DFT results

crystal  method  result
Al–vacancy complex in HfO2 with the vacancy on an adjacent fourfold site at Δμ(O) = −2.1 eV  hybrid DFT (HSE06)  thermal ionisation energy of the first trapped electron 1.69 eV; structural relaxation energy associated with the first electron 1.42 eV; optical detrapping energy of the first captured electron 3.11 eV
four-coordinate vacancy with Sn and Sc neighbors in Y2O3 (Δμ(O) = −2 eV)  VASP (PBEsol, Makov-Payne)  thermal ionisation energy of the first trapped electron 2.60 eV; structural relaxation energy associated with the first electron 1.28 eV; effective correlation energy U -0.231 eV
defect complex of a threefold-coordinated vacancy and an adjacent germanium impurity in ZrO2 at Δμ(O) = −3 eV  VASP (PBEsol, Makov-Payne)  thermal ionisation energy of the first trapped electron 1.48 eV; structural relaxation energy associated with the first electron 1.27 eV; optical detrapping energy of the first captured electron 2.75 eV; binding energy (BE) 0.510 eV